Relaxed structures from a DFT study of the reaction O-H* + WF6 → O-WF5* + HF (first ligand exchange) on hydroxylated monoclinic ZrO2(-111), with 2.3 terminal OH, 2.3 bridging OH and 2.3 H2O per nm²

They can include metastable forms, forms that only their symmetry keeps from distorting, and reference structures, such as a clean host or a free molecule. Many lattices were held, and may come from another functional. Learned potentials proposed many of the starting structures, and made any amorphous part.

A slab (6 F, 24 H, 84 O, 1 W and 36 Zr atoms), relaxed in r2SCAN+rVV10 with the first 54 atoms held:
151
Lattice="11.9703 0 0 -4.9808 11.1149 0 0 0 27.5" pbc="T T F"
H 5.86 0.413 6.001
H 0.212 4.119 6
H 6.529 7.819 6
H 2.756 1.686 6.136
H 9.077 5.382 6.142
H 3.428 9.094 6.138
O 3.111 2.58 6.241
H 2.304 3.185 6.204
O -2.541 6.278 6.242
H 8.622 6.88 6.203
O 3.781 9.988 6.242
H 2.974 10.592 6.203
O 6.649 0.411 6.551
O 0.999 4.117 6.552
O 7.317 7.815 6.551
H 7.423 2.475 6.791
H 1.771 6.178 6.792
H -3.879 9.885 6.791
O 7.936 3.178 7.227
O 2.284 6.882 7.227
O -3.366 10.587 7.227
O 10.723 0.509 7.805
O 5.073 4.215 7.805
O -0.578 7.92 7.805
O 4.259 0.51 7.94
O -1.391 4.214 7.941
O 4.928 7.92 7.941
Zr 9.599 2.321 8.351
Zr 3.822 2.596 8.441
Zr 3.948 6.026 8.35
Zr -1.828 6.301 8.441
Zr -1.702 9.731 8.35
Zr 4.492 10.006 8.441
O 8.315 0.715 8.514
O 2.665 4.42 8.515
O -2.986 8.125 8.513
Zr 6.312 0.16 8.612
O 1.773 2 8.566
Zr 0.662 3.864 8.612
O 8.094 5.704 8.568
Zr 6.982 7.569 8.612
O 2.442 9.41 8.565
Zr 0.514 0.441 8.912
Zr 6.834 4.146 8.912
Zr 1.183 7.85 8.912
O 5.869 2.146 9.228
O 0.219 5.851 9.228
O 6.539 9.556 9.228
O -0.573 2.288 9.497
O 5.747 5.994 9.497
O 0.096 9.698 9.497
O 8.567 3.174 9.825
O 2.917 6.88 9.825
O -2.733 10.584 9.825
O 3.776 2.9 10.519
O -1.883 6.591 10.491
O 4.443 10.296 10.478
O 6.667 0.204 10.877
O 1.038 3.916 10.896
O 7.336 7.599 10.881
O 0.229 0.346 11.05
O 6.537 4.044 11.054
O 0.889 7.728 11.051
Zr 5.509 2.047 11.428
Zr -0.14 5.747 11.388
Zr 6.195 9.452 11.391
O -1.41 4.168 11.637
O 4.248 0.45 11.658
Zr -0.246 2.359 11.657
Zr 6.055 6.05 11.701
O 4.924 7.862 11.67
Zr 0.408 9.748 11.651
Zr 8.585 3.572 11.838
O 4.077 5.436 11.842
Zr 2.954 7.266 11.844
O -1.57 9.136 11.822
Zr -2.711 10.963 11.846
O 9.745 1.747 11.855
Zr 8.472 0.154 12.041
Zr 2.862 3.83 12.135
Zr -2.842 7.558 12.076
O 2.454 9.265 12.419
O 1.8 1.868 12.475
O 8.081 5.574 12.459
O 7.312 2.013 12.605
O -3.996 9.401 12.592
O 1.659 5.695 12.652
O -1.093 6.696 12.979
O 5.223 10.393 12.951
O 4.581 2.968 13.057
O -0.215 2.791 13.671
O 0.401 10.061 13.68
O 5.994 6.316 13.768
O 8.862 3.624 13.998
O 3.285 7.323 14.007
O -2.391 10.968 13.978
O 8.106 0.051 14.16
O -3.205 7.451 14.232
O 2.578 3.796 14.34
Zr 1.489 1.745 14.594
Zr 7.772 5.43 14.609
Zr 2.17 9.167 14.561
O 0.201 0.23 14.784
Zr 7.674 1.999 14.823
Zr 1.934 5.779 14.77
O 5.666 1.379 14.904
O 0.893 7.595 14.923
Zr -3.62 9.46 14.86
O 0.007 5.199 14.967
Zr -1.184 6.995 15.017
O 6.363 8.934 14.96
Zr 5.18 10.787 14.983
Zr 4.549 3.082 15.223
Zr -1.28 3.583 15.158
O 6.546 3.815 15.153
Zr -0.622 10.885 15.188
Zr 5.084 7.438 15.275
O 9.736 1.711 15.452
O -1.582 9.023 15.535
O 3.92 9.214 15.636
O 3.247 1.533 15.669
O -2.387 5.368 15.685
O 3.815 5.768 15.951
O 0.398 2.712 16.23
O 6.841 6.469 16.184
O 1.083 10.087 16.255
H 1.637 10.812 16.636
O 7.53 1.259 16.814
H 0.96 3.249 16.807
F 1.604 5.335 16.918
O -3.762 9.974 16.862
F 3.385 3.785 17.102
H 6.716 6.146 17.084
H 6.766 10.419 17.219
O 5.76 10.608 17.198
H 8.367 1.239 17.29
H 6.257 1.985 17.321
O 5.326 2.36 17.314
O -0.536 7.123 17.258
H -0.077 7.977 17.304
F 4.821 7.403 17.405
H 0.169 6.48 17.454
H -3.172 9.583 17.512
H 5.351 9.806 17.553
W 3.454 5.721 17.849
O 2.376 7.298 17.801
H 5.241 3.036 17.996
F 5.202 5.013 18.093
H 2.851 8.049 18.182
F 2.494 4.719 19.08
F 4.003 6.522 19.466

A slab (6 F, 24 H, 84 O, 1 W and 36 Zr atoms), relaxed in r2SCAN+rVV10 with the first 54 atoms held:
151
Lattice="11.9703 0 0 -4.9808 11.1149 0 0 0 27.5" pbc="T T F"
H 5.86 0.413 6.001
H 0.212 4.119 6
H 6.529 7.819 6
H 2.756 1.686 6.136
H 9.077 5.382 6.142
H 3.428 9.094 6.138
O 3.111 2.58 6.241
H 2.304 3.185 6.204
O -2.541 6.278 6.242
H 8.622 6.88 6.203
O 3.781 9.988 6.242
H 2.974 10.592 6.203
O 6.649 0.411 6.551
O 0.999 4.117 6.552
O 7.317 7.815 6.551
H 7.423 2.475 6.791
H 1.771 6.178 6.792
H -3.879 9.885 6.791
O 7.936 3.178 7.227
O 2.284 6.882 7.227
O -3.366 10.587 7.227
O 10.723 0.509 7.805
O 5.073 4.215 7.805
O -0.578 7.92 7.805
O 4.259 0.51 7.94
O -1.391 4.214 7.941
O 4.928 7.92 7.941
Zr 9.599 2.321 8.351
Zr 3.822 2.596 8.441
Zr 3.948 6.026 8.35
Zr -1.828 6.301 8.441
Zr -1.702 9.731 8.35
Zr 4.492 10.006 8.441
O 8.315 0.715 8.514
O 2.665 4.42 8.515
O -2.986 8.125 8.513
Zr 6.312 0.16 8.612
O 1.773 2 8.566
Zr 0.662 3.864 8.612
O 8.094 5.704 8.568
Zr 6.982 7.569 8.612
O 2.442 9.41 8.565
Zr 0.514 0.441 8.912
Zr 6.834 4.146 8.912
Zr 1.183 7.85 8.912
O 5.869 2.146 9.228
O 0.219 5.851 9.228
O 6.539 9.556 9.228
O -0.573 2.288 9.497
O 5.747 5.994 9.497
O 0.096 9.698 9.497
O 8.567 3.174 9.825
O 2.917 6.88 9.825
O -2.733 10.584 9.825
O 3.775 2.901 10.5
O -1.871 6.62 10.487
O 4.443 10.301 10.478
O 6.677 0.19 10.871
O 1.04 3.923 10.885
O 7.331 7.606 10.887
O 0.23 0.354 11.048
O 6.537 4.048 11.05
O 0.891 7.728 11.058
Zr 5.525 2.039 11.389
Zr -0.137 5.749 11.394
Zr 6.189 9.455 11.394
O 4.249 0.453 11.622
O -1.414 4.164 11.579
Zr -0.252 2.365 11.653
Zr 6.052 6.06 11.712
O 4.917 7.861 11.683
Zr 0.414 9.745 11.661
Zr 8.585 3.579 11.831
O 4.078 5.436 11.838
Zr -2.705 10.984 11.836
O 9.752 1.748 11.876
Zr 2.947 7.247 11.87
O -1.554 9.14 11.865
Zr 8.473 0.153 12.047
Zr 2.84 3.849 12.101
Zr -2.84 7.562 12.066
O 8.082 5.585 12.439
O 1.797 1.887 12.465
O 2.469 9.244 12.45
O 7.314 2.012 12.588
O -3.982 9.42 12.579
O 1.648 5.698 12.671
O 5.212 10.39 12.944
O 4.591 2.969 12.992
O -1.141 6.614 12.987
O -0.179 2.892 13.661
O 0.435 10.163 13.67
O 6.007 6.344 13.789
O 8.908 3.641 13.973
O -2.377 11.026 13.974
O 3.324 7.247 14.1
O 8.102 0.068 14.17
O -3.198 7.476 14.225
O 2.623 3.857 14.284
Zr 1.481 1.769 14.592
Zr 7.814 5.454 14.582
Zr 2.166 9.163 14.574
O 0.192 0.249 14.688
O 0.831 7.624 14.68
Zr 7.687 2.02 14.816
Zr -3.606 9.493 14.823
O 5.665 1.427 14.921
Zr 1.937 5.78 14.854
O 6.381 8.937 14.934
O 6.574 3.84 14.99
Zr -1.17 7.032 15.011
Zr 5.173 10.807 14.976
Zr 4.588 3.167 15.058
O 0.038 5.239 15.134
Zr -1.282 3.599 15.161
Zr -0.625 10.95 15.164
Zr 5.14 7.462 15.34
O 9.714 1.728 15.454
O -1.565 9.06 15.482
O 3.934 9.23 15.597
O 3.257 1.656 15.654
O -2.383 5.386 15.69
O 0.31 2.605 16.225
O 4.026 5.452 16.206
O 6.843 6.398 16.183
O 1.052 10.083 16.256
F 2.27 6.971 16.711
H 1.588 10.791 16.677
O 7.393 1.473 16.84
H 0.854 3.16 16.805
F 1.908 4.546 16.77
O -3.679 10.132 16.79
H 6.944 6.4 17.139
O 5.779 10.64 17.149
H 6.088 2.317 17.239
O 5.236 2.856 17.237
O -0.494 7.289 17.246
H 6.786 10.58 17.174
H -0.025 8.14 17.254
H 8.185 1.452 17.39
F 5.324 7.985 17.407
H 5.501 9.743 17.425
H -3.085 9.754 17.445
H 0.105 6.671 17.704
H 5.387 3.638 17.797
W 3.243 5.588 17.921
F 5.083 5.237 18.406
H 4.382 7.598 18.435
F 1.529 5.826 18.75
F 3.123 4.002 18.865
O 3.591 7.111 18.855

A slab (6 F, 24 H, 84 O, 1 W and 36 Zr atoms), relaxed in r2SCAN+rVV10 with the first 54 atoms held:
151
Lattice="11.9703 0 0 -4.9808 11.1149 0 0 0 27.5" pbc="T T F"
H 5.86 0.413 6.001
H 0.212 4.119 6
H 6.529 7.819 6
H 2.756 1.686 6.136
H 9.077 5.382 6.142
H 3.428 9.094 6.138
O 3.111 2.58 6.241
H 2.304 3.185 6.204
O -2.541 6.278 6.242
H 8.622 6.88 6.203
O 3.781 9.988 6.242
H 2.974 10.592 6.203
O 6.649 0.411 6.551
O 0.999 4.117 6.552
O 7.317 7.815 6.551
H 7.423 2.475 6.791
H 1.771 6.178 6.792
H -3.879 9.885 6.791
O 7.936 3.178 7.227
O 2.284 6.882 7.227
O -3.366 10.587 7.227
O 10.723 0.509 7.805
O 5.073 4.215 7.805
O -0.578 7.92 7.805
O 4.259 0.51 7.94
O -1.391 4.214 7.941
O 4.928 7.92 7.941
Zr 9.599 2.321 8.351
Zr 3.822 2.596 8.441
Zr 3.948 6.026 8.35
Zr -1.828 6.301 8.441
Zr -1.702 9.731 8.35
Zr 4.492 10.006 8.441
O 8.315 0.715 8.514
O 2.665 4.42 8.515
O -2.986 8.125 8.513
Zr 6.312 0.16 8.612
O 1.773 2 8.566
Zr 0.662 3.864 8.612
O 8.094 5.704 8.568
Zr 6.982 7.569 8.612
O 2.442 9.41 8.565
Zr 0.514 0.441 8.912
Zr 6.834 4.146 8.912
Zr 1.183 7.85 8.912
O 5.869 2.146 9.228
O 0.219 5.851 9.228
O 6.539 9.556 9.228
O -0.573 2.288 9.497
O 5.747 5.994 9.497
O 0.096 9.698 9.497
O 8.567 3.174 9.825
O 2.917 6.88 9.825
O -2.733 10.584 9.825
O 3.777 2.9 10.5
O -1.871 6.624 10.487
O 4.448 10.314 10.481
O 6.679 0.196 10.874
O 1.039 3.923 10.881
O 7.336 7.607 10.884
O 0.228 0.352 11.048
O 6.538 4.048 11.05
O 0.891 7.73 11.059
Zr 5.529 2.037 11.39
Zr -0.141 5.749 11.39
Zr 6.189 9.46 11.396
O 4.249 0.455 11.627
O -1.416 4.163 11.568
Zr -0.256 2.364 11.653
Zr 6.052 6.062 11.701
O 4.916 7.864 11.654
Zr 0.416 9.747 11.662
Zr 8.585 3.583 11.838
O 4.078 5.437 11.844
Zr -2.707 10.979 11.84
O 9.752 1.752 11.887
Zr 2.949 7.258 11.863
O -1.552 9.137 11.873
Zr 8.477 0.153 12.059
Zr 2.836 3.847 12.093
Zr -2.844 7.562 12.07
O 8.077 5.589 12.447
O 2.475 9.257 12.441
O 1.792 1.883 12.457
O 7.314 2.016 12.598
O -3.987 9.419 12.587
O 1.649 5.692 12.661
O 4.589 2.979 12.995
O -1.152 6.593 12.99
O 5.22 10.384 12.959
O -0.186 2.904 13.66
O 0.452 10.17 13.669
O 6.02 6.381 13.767
O 8.901 3.66 13.98
O 3.339 7.271 14.048
O -2.375 11.024 13.976
O 8.117 0.07 14.186
O -3.198 7.484 14.233
O 2.57 3.822 14.281
Zr 1.49 1.782 14.586
Zr 7.807 5.478 14.596
O 0.83 7.625 14.597
Zr 2.18 9.155 14.57
O 0.2 0.256 14.714
Zr 7.693 2.031 14.827
Zr 1.94 5.771 14.817
Zr -3.603 9.496 14.843
O 5.681 1.425 14.913
O 6.582 3.859 15.043
Zr -1.157 7.049 15.004
O 6.38 8.939 14.991
Zr 5.185 10.816 15.001
Zr 4.582 3.167 15.051
Zr -1.274 3.612 15.169
O 0.064 5.258 15.194
Zr -0.611 10.956 15.155
Zr 5.117 7.461 15.303
O 9.726 1.756 15.456
O -1.56 9.069 15.48
O 3.262 1.652 15.641
O 3.955 9.229 15.616
O -2.371 5.402 15.684
O 4.101 5.294 15.934
O 0.382 2.688 16.223
O 6.845 6.493 16.212
O 1.047 10.045 16.257
F 2.395 7.04 16.502
H 1.593 10.726 16.706
O 7.403 1.432 16.836
H 0.926 3.254 16.793
O -3.697 10.058 16.827
F 1.998 4.794 17.017
H 6.707 6.073 17.073
O 5.836 10.83 17.144
H 6.056 2.198 17.222
O -0.371 7.381 17.202
H 0.072 8.249 17.168
H 6.801 10.546 17.222
O 5.192 2.718 17.25
H 8.171 1.426 17.417
H -3.085 9.684 17.467
H 0.293 6.779 17.57
O 4.58 7.329 17.558
W 3.671 5.788 17.7
H 5.288 10.349 17.798
H 5.35 3.45 17.868
F 5.465 5.174 18.157
H 4.159 8.683 18.23
F 4.042 9.546 18.64
F 2.465 6.626 18.868
F 3.463 4.415 18.959

A slab (6 F, 24 H, 84 O, 1 W and 36 Zr atoms), relaxed in r2SCAN+rVV10 with the first 54 atoms held:
151
Lattice="11.9703 0 0 -4.9808 11.1149 0 0 0 27.5" pbc="T T F"
H 5.86 0.413 6.001
H 0.212 4.119 6
H 6.529 7.819 6
H 2.756 1.686 6.136
H 9.077 5.382 6.142
H 3.428 9.094 6.138
O 3.111 2.58 6.241
H 2.304 3.185 6.204
O -2.541 6.278 6.242
H 8.622 6.88 6.203
O 3.781 9.988 6.242
H 2.974 10.592 6.203
O 6.649 0.411 6.551
O 0.999 4.117 6.552
O 7.317 7.815 6.551
H 7.423 2.475 6.791
H 1.771 6.178 6.792
H -3.879 9.885 6.791
O 7.936 3.178 7.227
O 2.284 6.882 7.227
O -3.366 10.587 7.227
O 10.723 0.509 7.805
O 5.073 4.215 7.805
O -0.578 7.92 7.805
O 4.259 0.51 7.94
O -1.391 4.214 7.941
O 4.928 7.92 7.941
Zr 9.599 2.321 8.351
Zr 3.822 2.596 8.441
Zr 3.948 6.026 8.35
Zr -1.828 6.301 8.441
Zr -1.702 9.731 8.35
Zr 4.492 10.006 8.441
O 8.315 0.715 8.514
O 2.665 4.42 8.515
O -2.986 8.125 8.513
Zr 6.312 0.16 8.612
O 1.773 2 8.566
Zr 0.662 3.864 8.612
O 8.094 5.704 8.568
Zr 6.982 7.569 8.612
O 2.442 9.41 8.565
Zr 0.514 0.441 8.912
Zr 6.834 4.146 8.912
Zr 1.183 7.85 8.912
O 5.869 2.146 9.228
O 0.219 5.851 9.228
O 6.539 9.556 9.228
O -0.573 2.288 9.497
O 5.747 5.994 9.497
O 0.096 9.698 9.497
O 8.567 3.174 9.825
O 2.917 6.88 9.825
O -2.733 10.584 9.825
O 3.775 2.899 10.502
O -1.871 6.622 10.488
O 4.447 10.312 10.482
O 6.677 0.198 10.874
O 1.039 3.921 10.883
O 7.337 7.607 10.884
O 0.229 0.352 11.048
O 6.538 4.047 11.051
O 0.89 7.73 11.06
Zr 5.526 2.039 11.392
Zr -0.14 5.748 11.391
Zr 6.19 9.458 11.394
O 4.248 0.455 11.631
O -1.415 4.162 11.575
Zr -0.255 2.364 11.655
Zr 6.053 6.06 11.699
O 4.918 7.866 11.658
Zr 0.415 9.747 11.662
Zr 8.585 3.58 11.84
O 4.077 5.436 11.839
Zr -2.708 10.978 11.841
O 9.751 1.751 11.883
Zr 2.947 7.257 11.862
O -1.553 9.137 11.874
Zr 8.473 0.156 12.057
Zr 2.837 3.847 12.097
Zr -2.843 7.56 12.071
O 8.081 5.585 12.448
O 2.473 9.26 12.44
O 1.791 1.881 12.463
O 7.313 2.016 12.6
O -3.988 9.42 12.588
O 1.65 5.689 12.663
O 4.589 2.982 13
O -1.151 6.593 12.991
O 5.223 10.394 12.959
O -0.193 2.89 13.668
O 0.451 10.169 13.669
O 6.019 6.367 13.761
O 8.904 3.647 13.987
O 3.338 7.273 14.034
O -2.381 11.02 13.98
O 8.117 0.073 14.184
O -3.195 7.483 14.231
O 2.569 3.821 14.288
Zr 1.491 1.782 14.592
Zr 7.807 5.473 14.596
O 0.828 7.623 14.595
Zr 2.177 9.151 14.569
O 0.202 0.254 14.756
Zr 7.692 2.026 14.835
Zr 1.948 5.771 14.825
Zr -3.605 9.489 14.846
O 5.678 1.427 14.917
Zr -1.155 7.045 15.005
O 6.376 8.933 14.963
Zr 5.183 10.81 14.99
Zr 4.58 3.174 15.06
O 6.584 3.857 15.053
Zr -1.272 3.609 15.177
O 0.067 5.253 15.194
Zr -0.613 10.956 15.154
Zr 5.113 7.455 15.29
O 9.732 1.744 15.485
O -1.564 9.068 15.488
O 3.262 1.649 15.644
O 3.954 9.231 15.605
O -2.368 5.399 15.683
O 4.1 5.319 15.924
O 0.392 2.698 16.234
O 6.856 6.505 16.201
O 1.047 10.052 16.257
F 2.419 7.08 16.471
H 1.59 10.751 16.686
O 7.392 1.42 16.841
H 0.938 3.282 16.786
O -3.735 10.011 16.844
F 2.01 4.834 17.035
H 6.708 6.076 17.057
H 6.028 2.197 17.232
O -0.359 7.37 17.201
H 0.083 8.238 17.168
H 6.777 10.432 17.219
O 5.778 10.639 17.189
O 5.172 2.725 17.256
H 8.167 1.436 17.414
O 4.618 7.357 17.544
H -3.145 9.617 17.491
H 0.308 6.765 17.56
H 5.337 9.889 17.613
W 3.698 5.865 17.696
H 5.356 3.483 17.838
F 5.477 5.156 18.09
F 2.411 6.746 18.821
F 3.48 4.613 19.071
H 3.279 7.143 20.301
F 4.074 7.264 20.771

A slab (6 F, 24 H, 84 O, 1 W and 36 Zr atoms), relaxed in r2SCAN+rVV10 with the first 54 atoms held:
151
Lattice="11.9703 0 0 -4.9808 11.1149 0 0 0 27.5" pbc="T T F"
H 5.86 0.413 6.001
H 0.212 4.119 6
H 6.529 7.819 6
H 2.756 1.686 6.136
H 9.077 5.382 6.142
H 3.428 9.094 6.138
O 3.111 2.58 6.241
H 2.304 3.185 6.204
O -2.541 6.278 6.242
H 8.622 6.88 6.203
O 3.781 9.988 6.242
H 2.974 10.592 6.203
O 6.649 0.411 6.551
O 0.999 4.117 6.552
O 7.317 7.815 6.551
H 7.423 2.475 6.791
H 1.771 6.178 6.792
H -3.879 9.885 6.791
O 7.936 3.178 7.227
O 2.284 6.882 7.227
O -3.366 10.587 7.227
O 10.723 0.509 7.805
O 5.073 4.215 7.805
O -0.578 7.92 7.805
O 4.259 0.51 7.94
O -1.391 4.214 7.941
O 4.928 7.92 7.941
Zr 9.599 2.321 8.351
Zr 3.822 2.596 8.441
Zr 3.948 6.026 8.35
Zr -1.828 6.301 8.441
Zr -1.702 9.731 8.35
Zr 4.492 10.006 8.441
O 8.315 0.715 8.514
O 2.665 4.42 8.515
O -2.986 8.125 8.513
Zr 6.312 0.16 8.611
O 1.773 2 8.565
Zr 0.662 3.865 8.612
O 8.094 5.705 8.568
Zr 6.982 7.569 8.611
O 2.442 9.41 8.565
Zr 0.514 0.441 8.912
Zr 6.833 4.146 8.912
Zr 1.183 7.851 8.911
O 5.869 2.146 9.228
O 0.219 5.851 9.228
O 6.539 9.556 9.228
O -0.573 2.288 9.497
O 5.747 5.994 9.497
O 0.096 9.698 9.497
O 8.567 3.174 9.825
O 2.917 6.88 9.825
O -2.733 10.584 9.825
O 3.778 2.912 10.523
O -1.879 6.602 10.484
O 4.447 10.303 10.478
O 6.671 0.206 10.877
O 1.04 3.918 10.895
O 7.337 7.603 10.877
O 0.232 0.351 11.047
O 6.536 4.046 11.053
O 0.889 7.728 11.055
Zr 5.503 2.053 11.432
Zr -0.135 5.745 11.388
Zr 6.197 9.455 11.388
O 4.247 0.453 11.638
O -1.411 4.164 11.613
Zr -0.247 2.363 11.651
Zr 6.055 6.057 11.701
O 4.924 7.866 11.665
Zr 0.417 9.749 11.654
Zr 8.582 3.576 11.833
O 4.083 5.439 11.846
O -1.557 9.135 11.849
Zr -2.705 10.966 11.84
O 9.747 1.752 11.864
Zr 2.952 7.261 11.851
Zr 8.472 0.158 12.041
Zr 2.855 3.846 12.142
Zr -2.845 7.558 12.066
O 2.473 9.262 12.422
O 1.806 1.871 12.463
O 8.078 5.577 12.454
O 7.312 2.018 12.606
O -3.993 9.411 12.591
O 1.665 5.695 12.659
O 5.246 10.41 12.949
O -1.141 6.637 12.965
O 4.57 2.977 13.072
O -0.185 2.823 13.665
O 0.449 10.142 13.662
O 6.014 6.352 13.766
O 8.878 3.632 13.985
O 3.318 7.306 14.021
O -2.384 10.991 13.969
O 8.126 0.057 14.157
O -3.203 7.469 14.226
O 2.532 3.8 14.346
Zr 1.528 1.768 14.569
Zr 7.781 5.449 14.606
Zr 2.186 9.161 14.563
O 0.829 7.623 14.663
O 0.23 0.252 14.838
Zr 7.68 2 14.827
Zr 1.934 5.808 14.813
O 5.695 1.403 14.932
Zr -3.608 9.474 14.857
O 0.021 5.211 15.003
Zr -1.181 7.023 14.985
O 6.375 8.924 14.964
Zr 5.199 10.79 14.97
Zr -1.298 3.603 15.119
O 6.581 3.83 15.138
Zr 4.563 3.14 15.235
Zr -0.596 10.917 15.168
Zr 5.08 7.43 15.283
O 9.758 1.73 15.465
O -1.576 9.046 15.51
O 3.964 9.235 15.616
O 3.27 1.548 15.652
O -2.385 5.387 15.678
O 4.057 5.445 15.845
O 6.849 6.485 16.203
O 1.078 10.044 16.246
O 0.381 2.741 16.286
F 2.501 7.144 16.548
H 1.642 10.738 16.662
O 7.566 1.229 16.814
H 0.14 2.023 16.888
O -3.769 9.929 16.885
F 3.422 3.638 17.122
H 1.348 4.197 17.09
O 1.603 5.147 17.051
H 6.726 6.112 17.082
O -0.402 7.17 17.182
H 0.092 8.006 17.227
H 6.789 10.353 17.223
O 5.806 10.67 17.204
H 8.413 1.222 17.271
H 6.325 1.988 17.335
O 5.407 2.391 17.316
H 0.251 6.471 17.381
F 4.717 7.231 17.422
H -3.178 9.518 17.522
H 5.292 9.983 17.648
W 3.419 5.611 17.673
H 5.263 2.964 18.076
F 5.105 5.051 18.304
F 2.876 6.904 18.898
F 2.888 4.586 19.159

A slab (6 F, 24 H, 84 O, 1 W and 36 Zr atoms), relaxed in r2SCAN+rVV10 with the first 54 atoms held:
151
Lattice="11.9703 0 0 -4.9808 11.1149 0 0 0 27.5" pbc="T T F"
H 5.86 0.413 6.001
H 0.212 4.119 6
H 6.529 7.819 6
H 2.756 1.686 6.136
H 9.077 5.382 6.142
H 3.428 9.094 6.138
O 3.111 2.58 6.241
H 2.304 3.185 6.204
O -2.541 6.278 6.242
H 8.622 6.88 6.203
O 3.781 9.988 6.242
H 2.974 10.592 6.203
O 6.649 0.411 6.551
O 0.999 4.117 6.552
O 7.317 7.815 6.551
H 7.423 2.475 6.791
H 1.771 6.178 6.792
H -3.879 9.885 6.791
O 7.936 3.178 7.227
O 2.284 6.882 7.227
O -3.366 10.587 7.227
O 10.723 0.509 7.805
O 5.073 4.215 7.805
O -0.578 7.92 7.805
O 4.259 0.51 7.94
O -1.391 4.214 7.941
O 4.928 7.92 7.941
Zr 9.599 2.321 8.351
Zr 3.822 2.596 8.441
Zr 3.948 6.026 8.35
Zr -1.828 6.301 8.441
Zr -1.702 9.731 8.35
Zr 4.492 10.006 8.441
O 8.315 0.715 8.514
O 2.665 4.42 8.515
O -2.986 8.125 8.513
Zr 6.312 0.16 8.611
O 1.773 2 8.565
Zr 0.662 3.865 8.612
O 8.094 5.705 8.568
Zr 6.982 7.569 8.611
O 2.442 9.41 8.565
Zr 0.514 0.441 8.912
Zr 6.833 4.146 8.912
Zr 1.183 7.851 8.911
O 5.869 2.146 9.228
O 0.219 5.851 9.228
O 6.539 9.556 9.228
O -0.573 2.288 9.497
O 5.747 5.994 9.497
O 0.096 9.698 9.497
O 8.567 3.174 9.825
O 2.917 6.88 9.825
O -2.733 10.584 9.825
O 3.779 2.907 10.518
O -1.881 6.593 10.491
O 4.445 10.303 10.476
O 6.669 0.205 10.878
O 1.037 3.919 10.895
O 7.338 7.6 10.879
O 0.228 0.345 11.05
O 6.537 4.046 11.055
O 0.89 7.729 11.051
Zr 5.507 2.048 11.429
Zr -0.138 5.748 11.388
Zr 6.196 9.454 11.389
O 4.248 0.451 11.65
O -1.412 4.169 11.63
Zr -0.246 2.36 11.654
Zr 6.055 6.056 11.703
O 4.923 7.864 11.657
Zr 0.41 9.75 11.652
Zr 8.583 3.575 11.836
Zr 2.956 7.27 11.846
O -1.568 9.135 11.824
Zr -2.711 10.962 11.844
O 9.747 1.748 11.865
O 4.081 5.44 11.852
Zr 8.472 0.153 12.041
Zr 2.861 3.834 12.132
Zr -2.841 7.558 12.076
O 2.457 9.267 12.42
O 1.805 1.871 12.46
O 8.079 5.577 12.459
O 7.311 2.014 12.606
O -3.996 9.397 12.591
O 1.663 5.699 12.653
O -1.094 6.689 12.981
O 5.218 10.378 12.951
O 4.575 2.969 13.058
O -0.2 2.814 13.662
O 0.411 10.07 13.679
O 6.004 6.355 13.773
O 8.86 3.631 13.993
O 3.293 7.332 14.015
O -2.373 10.972 13.968
O 8.112 0.056 14.163
O -3.203 7.459 14.231
O 2.566 3.793 14.338
Zr 1.498 1.744 14.572
Zr 7.769 5.44 14.61
Zr 2.176 9.171 14.566
O 0.21 0.235 14.692
Zr 7.669 2.004 14.822
Zr 1.944 5.783 14.771
O 5.664 1.388 14.904
O 0.896 7.597 14.915
Zr -3.612 9.466 14.852
O 0.014 5.198 14.983
Zr -1.178 7.001 15.018
O 6.367 8.965 15.034
Zr 5.181 10.785 14.981
Zr -1.289 3.596 15.133
O 6.543 3.823 15.144
Zr 4.542 3.092 15.228
Zr -0.616 10.892 15.188
Zr 5.085 7.447 15.304
O 9.733 1.727 15.453
O -1.574 9.026 15.527
O 3.928 9.222 15.647
O 3.244 1.536 15.665
O -2.389 5.375 15.679
O 3.83 5.737 15.934
O 6.849 6.471 16.188
O 0.35 2.652 16.255
O 1.086 10.088 16.253
H 1.641 10.813 16.636
O 7.517 1.254 16.809
H 0.921 3.203 16.813
O -3.731 10.003 16.848
F 1.606 5.336 16.913
F 3.364 3.768 17.099
H 6.742 6.17 17.098
O 5.925 11.018 17.135
H 11.166 0.839 17.162
H 6.823 10.535 17.197
H 8.34 1.204 17.305
H 6.249 1.977 17.313
O 5.321 2.363 17.31
O -0.527 7.125 17.256
H -0.067 7.979 17.311
H 0.176 6.479 17.446
F 4.82 7.333 17.418
H -3.153 9.597 17.5
W 3.455 5.705 17.846
O 2.4 7.297 17.777
H 5.25 3.044 17.989
F 5.193 4.97 18.096
H 2.901 8.053 18.119
F 2.475 4.713 19.072
F 3.995 6.486 19.472
